We ran hybrid DFT (HSE06) on GaGe14VO32 in Cm, #8 and found that its calculated E_g (with SOC) is 1.89 eV.